Task: estimate the GGA-PBEsol result for the (11-20) surface of BaSrO2 (P-6m2) (7.3 Å film).
Answer: ionization potential (IP) 1.98 eV

Q: What does r2SCAN+SOC give for the (110) face of BaSrSi (F-43m) (10.9 Å thick layer)?
A: The ionization potential (IP) is 2.62 eV.

Q: What does LDA give for the (100) face of CsHg2GaSe4 (I222) (13.3 Å thick layer)?
A: The ionization potential (IP) is 5.21 eV.

Task: estimate the SOGGA result for Zr substituting for Sc in a sheet of ScSe2 (1 in 12).
Answer: ionization potential (IP) 5.41 eV

Q: What does r²SCAN give for the (11-20) face of SrBeSbH (P3m1) (12.6 Å thick layer)?
A: The ionization potential (IP) is 4.37 eV.

Q: What does HSE give for the (010) surface of CdHg4SeTe4 (Imm2) (9.1 Å film)?
A: The ionization potential (IP) is 5.48 eV.

Task: estimate the GGA-PBEsol result for the (010) face of InGa3N3As (Cm) (5.2 Å thick layer).
Answer: ionization potential (IP) 5.32 eV

Q: What does r²SCAN give for the (100) surface of Rb5Au3O2 (Pbam) (11.0 Å film)?
A: The ionization potential (IP) is 2.64 eV.

Task: estimate the HSE06+D3 result for an ultrathin sheet of Y2GeCl2 (R-3m) (3L).
Answer: ionization potential (IP) 4.48 eV

Task: estimate the LDA result for the (11-20) face of Ba2H3I (P-3m1) (11.1 Å thick layer).
Answer: ionization potential (IP) 3.63 eV

Q: What does r²SCAN give for the (001) face of Sr2SnS3 (C2/c) (7.9 Å thick layer)?
A: The ionization potential (IP) is 3.83 eV.

Task: estimate the r2SCAN+D3(BJ)-ATM+SOC result for the (11-20) face of Na2ThF6 (P-31m) (5.6 Å thick layer).
Answer: ionization potential (IP) 8.22 eV

Task: estimate the LDA result for the (11-20) face of CsAgTeCl6 (P312) (10.4 Å thick layer).
Answer: ionization potential (IP) 6.31 eV

Task: estimate the rVV10 result for a sheet of Sb2STe2 (Pm) (1 layer) (remark: doubtful).
Answer: ionization potential (IP) 5.52 eV

Task: estimate the HISS result for a sheet of InSb3S2Te4 (P1) (1 layer).
Answer: ionization potential (IP) 6.01 eV

Q: What does LDA give for the (001) face of Ca3CrN3 (Cmcm) (5.0 Å thick layer)?
A: The ionization potential (IP) is 2.20 eV.